Simulation summary

formula & space group & case & theory & remark & enthalpy of formation [eV/atom] & lab value \\
\hline
CaGeO3 & C2/c & - & SevenNet-0 (machine-learned potential) & - & -2.37 & CaGeO3 (triclinic, P-1): formation enthalpy -1285.3 kJ/mol (298 K) \\
HHgOF & Pmn2$_{1}$ & - & HSE & doubtful: it includes the strain energy of another functional's geometry & -1.04 & - \\
Mg$_{2}$CuAs$_{2}$O$_{8}$ & P-1 & - & HSE & - & -1.78 & - \\
TiRh$_{2}$Al & I4/mmm & - & PET-MAD-S 1.6 (machine-learned potential) & - & -1.07 & - \\
theta-tantalum mononitride & P-6m2 & - & GGA-PBEsol & - & -1.38 & TaN (phase not stated): formation enthalpy -59 kcal/mol (298 K) \\
PbGe2Br6 & C2/m & sheet, 1 layer & r²SCAN+rVV10 & - & -0.85 & - \\
Ti$_{4}$Mn$_{4}$VFe$_{3}$Al$_{4}$ & P-43m & - & BEEF-vdW & doubtful: it includes the strain energy of another functional's geometry & -0.30 & - \\
La$_{4}$RhIn & C2/c & - & HSE & doubtful: it includes the strain energy of another functional's geometry & -0.54 & - \\
ScZr$_{4}$N$_{5}$ & I4/m & - & HSE & doubtful: it includes the strain energy of another functional's geometry & -1.92 & - \\
TiV5S6 & P-31m & - & vdW-DF2 & - & -0.91 & - \\
CuIn$_{4}$AlSe$_{8}$ & P-42m & - & BEEF-vdW & - & -0.56 & - \\
Ba$_{3}$Zn$_{4}$Ge$_{2}$ & C2/m & - & GGA-PBEsol & - & -0.38 & - \\
InGa$_{3}$N$_{2}$As$_{2}$ & Cm & - & r²SCAN & - & 0.00 & - \\
Pd3Au4Cu & C2/m & - & r²SCAN+SOC & doubtful: it includes the strain energy of another functional's geometry & -0.12 & - \\
TlCl$_{2}$Br & Cm & freestanding sheet, 1L & r²SCAN+D3(BJ) & - & -0.83 & - \\
GaAl$_{3}$As$_{3}$Bi & R3m & - & PET-OMAD-S (machine-learned potential) & - & -0.23 & - \\
Sr3Sn2GeF18 & R32 & - & r²SCAN & - & -3.31 & - \\
Ta$_{2}$W$_{2}$MoS$_{10}$ & Cm & freestanding sheet, 1L & HSE06+D3(BJ) & doubtful: it includes the strain energy of another functional's geometry & -0.98 & - \\
TaMnCo$_{2}$ & Fm-3m & - & GGA-PBEsol & - & -0.13 & - \\
Zr2Sn & P4/nmm & - & HSE & doubtful: it includes the strain energy of another functional's geometry & -0.53 & - \\
Ta$_{2}$Nb$_{2}$W$_{5}$ & Immm & - & r²SCAN & - & -0.06 & - \\
CsK$_{2}$I$_{2}$Br & Cmmm & - & GGA-PBEsol & - & -1.69 & - \\
HfMoZrSnSe$_{8}$ & P-1 & - & r²SCAN+rVV10 & - & -0.93 & - \\
SrIr2SnSb & P4/nmm & - & HSE & doubtful: it includes the strain energy of another functional's geometry & -0.59 & - \\